First-principles data

According to DFT (PBEsol), Sr4Al5La [P4/mmm, tetragonal] has an elastic constant C33 of 48.63 GPa, an elastic constant C44 of 40.30 GPa, a Poisson's ratio (Hill average) of 0.235, a longitudinal speed of sound in a polycrystal of 4.301 km/s, a transverse speed of sound in a polycrystal of 2.530 km/s and an elastic Debye temperature of 272.4 K. At the DFT (PBEsol) level, VMo2C2 [R-3m] shows an elastic constant C33 of 475.7 GPa, an elastic constant C44 of 103.4 GPa, a Poisson's ratio (Hill average) of 0.304, a longitudinal speed of sound in a polycrystal of 7.657 km/s, a transverse speed of sound in a polycrystal of 4.063 km/s and an elastic Debye temperature of 611.2 K. According to DFT (PBEsol), TaCo2Al5 [I4/mmm, tetragonal] has an elastic constant C33 of 256.7 GPa, an elastic constant C44 of 116.2 GPa, a Poisson's ratio (Hill average) of 0.217, a longitudinal speed of sound in a polycrystal of 6.724 km/s, a transverse speed of sound in a polycrystal of 4.040 km/s and an elastic Debye temperature of 559.3 K. At the vdW-DF-cx level, silver thiogallate (AgGaS2) [P-4m2, tetragonal] (in the AgGaSe2 lattice) shows an elastic constant C33 of 52.51 GPa, an elastic constant C44 of 20.70 GPa, a Poisson's ratio (Hill average) of 0.239, a longitudinal speed of sound in a polycrystal of 3.642 km/s, a transverse speed of sound in a polycrystal of 2.132 km/s and an elastic Debye temperature of 240.4 K. In experiments on unstrained AgGaS2 (I-42d), the Poisson's ratio is 0.37 and the Debye temperature is 255 K (T -> 0 K). At the HSE06 hybrid DFT level, Zr6SnBi2 [P-62m, hexagonal] shows an elastic constant C33 of 159.4 GPa, an elastic constant C44 of 56.20 GPa, a Poisson's ratio (Hill average) of 0.308, a longitudinal speed of sound in a polycrystal of 4.566 km/s, a transverse speed of sound in a polycrystal of 2.406 km/s and an elastic Debye temperature of 280.1 K. According to r2SCAN meta-GGA, Mo4Ir [I4/m, tetragonal] has an elastic constant C33 of 328.8 GPa, an elastic constant C44 of 109.3 GPa, a Poisson's ratio (Hill average) of 0.365, a longitudinal speed of sound in a polycrystal of 5.656 km/s, a transverse speed of sound in a polycrystal of 2.610 km/s and an elastic Debye temperature of 351.9 K. At the DFT (PBEsol) level, LiNbSe3 [R-3, rhombohedral] shows an elastic constant C33 of 50.14 GPa, an elastic constant C44 of 20.21 GPa, a Poisson's ratio (Hill average) of 0.241, a longitudinal speed of sound in a polycrystal of 3.360 km/s, a transverse speed of sound in a polycrystal of 1.962 km/s and an elastic Debye temperature of 233.3 K. At the rVV10 level, NiSnBi [R-3m, rhombohedral] shows an elastic constant C33 of 59.36 GPa, an elastic constant C44 of 12.73 GPa, a Poisson's ratio (Hill average) of 0.351, a longitudinal speed of sound in a polycrystal of 2.959 km/s, a transverse speed of sound in a polycrystal of 1.418 km/s and an elastic Debye temperature of 164.3 K. At the PBEsol+U+D3(BJ) level, LaKF4 [P4/mmm, tetragonal] shows an elastic constant C33 of 84.31 GPa, an elastic constant C44 of 25.47 GPa, a Poisson's ratio (Hill average) of 0.286, a longitudinal speed of sound in a polycrystal of 4.973 km/s, a transverse speed of sound in a polycrystal of 2.722 km/s and an elastic Debye temperature of 355.5 K. At the HSE06 hybrid DFT level, Co2AlSi2 [P-3m1] shows an elastic constant C33 of 453.6 GPa, an elastic constant C44 of 88.71 GPa, a Poisson's ratio (Hill average) of 0.270, a longitudinal speed of sound in a polycrystal of 7.916 km/s, a transverse speed of sound in a polycrystal of 4.444 km/s and an elastic Debye temperature of 645.6 K. At the DFT (PBEsol) level, BiAlCl6 [R-3] shows an elastic constant C33 of 59.52 GPa, an elastic constant C44 of 28.34 GPa, a Poisson's ratio (Hill average) of 0.226, a longitudinal speed of sound in a polycrystal of 3.719 km/s, a transverse speed of sound in a polycrystal of 2.214 km/s and an elastic Debye temperature of 252.9 K. According to HSE12, W2Mn4GeSi [P4/mmm, tetragonal] has an elastic constant C33 of 548.9 GPa, an elastic constant C44 of 105.6 GPa, a Poisson's ratio (Hill average) of 0.285, a longitudinal speed of sound in a polycrystal of 6.393 km/s, a transverse speed of sound in a polycrystal of 3.507 km/s and an elastic Debye temperature of 507.0 K. According to DFT (PBEsol), Hf5Ru3 [P4/mmm, tetragonal] has an elastic constant C33 of 260.6 GPa, an elastic constant C44 of 85.10 GPa, a Poisson's ratio (Hill average) of 0.286, a longitudinal speed of sound in a polycrystal of 4.543 km/s, a transverse speed of sound in a polycrystal of 2.485 km/s and an elastic Debye temperature of 317.3 K. According to r2SCAN meta-GGA, CaHfN2O8 [P-3, trigonal] has an elastic constant C33 of 115.1 GPa, an elastic constant C44 of 42.28 GPa, a Poisson's ratio (Hill average) of 0.251, a longitudinal speed of sound in a polycrystal of 5.072 km/s, a transverse speed of sound in a polycrystal of 2.923 km/s and an elastic Debye temperature of 437.2 K. At the PBE0+SOC level, Li2SiSO6 [R3, rhombohedral] shows an elastic constant C33 of 138.9 GPa, an elastic constant C44 of 23.72 GPa and a Poisson's ratio (Hill average) of 0.255. According to r2SCAN meta-GGA, ordered Sr0.25Ca0.75Au [P3m1, trigonal] has an elastic constant C33 of 28.73 GPa, an elastic constant C44 of 8.57 GPa, a Poisson's ratio (Hill average) of 0.413, a longitudinal speed of sound in a polycrystal of 2.402 km/s, a transverse speed of sound in a polycrystal of 0.923 km/s and an elastic Debye temperature of 99.69 K.